DFT results

Calculations on iron incorporated on the hafnium sublattice in monoclinic HfO₂ (charge -1, spin 5/2, about C1 symmetry, nucleus: O with 3 Hf at 2.11 to 2.19 Å and 1 Fe at 2.30 Å, 2.3 Å from the atom with the most spin) with HSE06 yield a principal ¹⁷O hyperfine value (smallest in size) of -4.79 MHz, a principal ¹⁷O hyperfine value (middle in size) of -4.90 MHz, a principal ¹⁷O hyperfine value (largest in size) of -10.5 MHz and a core-polarization part of the isotropic ¹⁷O hyperfine coupling of 1.15 MHz.

With ωB97M-V//ωB97X-D3(BJ), we obtain for gaseous TeI2 (name: tellurium diiodide) a change in the cation's energy on relaxing from the neutral's geometry of 0.00 eV and a change in the anion's energy on relaxing from the neutral's geometry of -1.23 eV.

Calculations on Zn/Zr co-substituted wurtzite AlN with cation-site fractions of 8.33% Zn and 8.33% Zr ((0001)-oriented film at -2% biaxial strain, single Al₄₀Zn₄Zr₄N₄₈ special quasirandom structure, monodomain) with r2SCAN+rVV10 yield a clamped-ion piezoelectric constant e33 of -0.64 C/m², an internal-strain part of the piezoelectric constant e33 of 2.03 C/m² and a clamped-ion elastic constant C33 of 476 GPa.

With r2SCAN, we obtain for an oxygen monovacancy neighboring silicon incorporated on the gallium sublattice in ZnGaInO₄ [P2/m] (cation-ordered structure, O site coordinated by 2 Ga + 2 Zn, average distance 1.99 Å, total magnetic moment 1 μB for q = +2 and 0 μB for q = +1, metastable configuration for q = +2) (remark: one charge is never the lowest (negative U); the pair isn't bound at some charges; such values missed their lab check) a relaxation energy (charge +2, from the geometry of charge +1) of 1.11 eV, a Huang Rhys factor (charge +2, from the geometry of charge +1) of 56, an effective phonon energy (charge +2, along the +2/+1 configuration coordinate) of 16 meV, a relaxation energy (charge +1, from the geometry of charge +2) of 1.06 eV, a Huang Rhys factor (charge +1, from the geometry of charge +2) of 44 and an effective phonon energy (charge +1, along the +2/+1 configuration coordinate) of 20 meV.